Computed values

Task: estimate the PBEsol result for RuPdGe (space group #129) ((001)-plane biaxial strain: +3%).
Answer: D(E) averaged from about 0.2 eV below to about 0.2 eV above E_F 1.289 states/eV per atom and largest local magnetic moment (spin contribution) 0.000 μB

Task: estimate the r2SCAN result for ZrTiC2 (space group Pmmn).
Answer: D(E) averaged from about 0.2 eV below to about 0.2 eV above E_F 0.130 states/eV per atom

Task: estimate the PBE result for RuNbO4 (space group #65) (+1.5% [001]/[010] shear strain).
Answer: D(E) averaged from about 0.2 eV below to about 0.2 eV above E_F 0.562 states/eV per atom, spin polarization ratio near the Fermi energy -45.48 %, largest local magnetic moment (spin contribution) 0.815 μB, total energy per atom referenced to zero strain 0.494 meV per atom and shear stress σ_s 0.925 GPa

Task: estimate the LDA result for LaZn (space group #221).
Answer: D(E) averaged from about 0.2 eV below to about 0.2 eV above E_F 0.974 states/eV per atom and mean Fermi speed 4.539 10⁵ m/s